[r2SCAN meta-GGA] titanium tin carbide MAX phase in P63/mmc: r2SCAN square-wire resistivity ρ (w = 8 nm, T = 300 K) = 20.7 μΩ cm